DFT results

We ran r²SCAN on Tl2Ba2O5 (Cc) and found that its total magnetic moment per atom is 0.00 μB per atom.